DFT results

Compound, Symmetry, System, Functional, Remark, Electron affinity [eV]
M'-YTaO4(010) surface, -, film thickness 16.3 Å, HSE06@PBE, -, 2.79
ordered ZrSeTe0.25S0.75, -, atomically thin sheet, HSEsol, doubtful, 5.11
ScSbTe3, -, atomically thin sheet, GGA-PBEsol, doubtful, 3.47
alpha-HGaO2, Pnma, "(010) surface, 7.4 Å film", GGA-PBE, -, 4.04
Li2TaNbO6, R-3, "(11-20) surface, 10.3 Å film", GGA-PBE, -, 3.82
W3SeS5, -, sheet, GGA-PBE, doubtful, 3.37
NiAs-type MgTe(10-10) surface, -, film thickness 14.7 Å, DFT-LDA, -, 4.61
Sb2Te3, R-3m, "sheet, 2 layers", r2SCAN+D4, -, 4.17
SnGe3S2Se2, Pm, "sheet, 2 layers", rVV10, doubtful, 3.89
Li4AuCuSb2(11-20) surface, "R3m, #160", film thickness 4.5 Å, DFT-LDA, -, 2.91
Hf2ZrS6, "C2/m, #12", "atomically thin sheet, 2L", SCAN, -, 5.29
CsICl2(11-20) surface, "R-3m, #166", film thickness 12.0 Å, DFT-LDA, -, 3.82
BaNCSCl(010) surface, "P2_1/m, #11", film thickness 7.0 Å, HSE06@PBE, -, 1.20
ordered Zr0.5Ti0.5O2(010) surface, "P2_1/m, #11", film thickness 7.2 Å, WC, -, 3.72
ScBiSSeTe, -, sheet, GGA-PBE, doubtful, 4.87
GaAl2P3(11-20) surface, "P3m1, #156", film thickness 7.7 Å, r²SCAN, -, 4.29
TiSn3S7Se, -, atomically thin sheet, r²SCAN, -, 5.98
Hf4P2SeS3Cl2, -, atomically thin sheet, HSE, doubtful, 4.93
ScCl3, "R-3, #148", "atomically thin sheet, 4L", rVV10, -, 4.50
ordered AlP0.5As0.5(11-20) surface, "R3m, #160", film thickness 5.9 Å, PBE0@PBE, -, 4.64
wurtzite GeC(10-10) surface, -, 8.4-Å-thick slab passivated with hydrogen, r²SCAN, -, 1.47
In2CS(11-20) surface, "P3m1, #156", film thickness 7.6 Å, HSE03, -, 4.17
PtS, P42/mmc, "(101) surface, 15.3 Å film", GGA-PBEsol, -, 5.22
CdSiCTe(11-20) surface, "P3m1, #156", film thickness 5.8 Å, GGA-PBE, -, 4.29